DFT results

Compound & Space group & Functional & Density of states at the Fermi level [per eV per atom] \\
\hline
orthorhombic CoCrSe$_3$ & #36 & r2SCAN & 0.38 \\
orthorhombic Pt$_2$Cu$_5$Ga & #55 & r2SCAN & 0.21 \\
C14H16AuS6 & P-1 & r2SCAN+rVV10 & 0.059 \\
monoclinic La$_6$NiAg$_2$ & #14 & r2SCAN & 1.14 \\
Sc3Pd & Immm & r2SCAN & 1.09 \\
monoclinic ordered Y$_3$SbTe$_{1.5}$S$_{0.5}$ & #12 & r2SCAN+rVV10 & 0.30 \\
Sr3Pd4As4 & Pmmm & r2SCAN & 0.31 \\
Ag5SF2 & Cm & r2SCAN & 0.14 \\
monoclinic Y$_2$Fe$_3$Al$_9$ & #15 & r2SCAN & 0.43 \\
hexagonal Rh$_5$PdSn$_3$ & #193 & r2SCAN & 0.85 \\
rhombohedral In$_8$Ga$_6$Sn & #148 & r2SCAN & 0.45 \\
rhombohedral La$_8$RhIr$_4$ & #166 & r2SCAN & 0.71 \\
tetragonal Cu$_9$GaAl$_2$ & #123 & r2SCAN & 0.29 \\
tetragonal La$_2$Ag & #139 & r2SCAN & 0.98 \\
tetragonal Sc$_5$IrAg$_4$ & #123 & r2SCAN & 0.71 \\
monoclinic Nb$_3$NiSi$_3$ & #12 & r2SCAN & 0.49 \\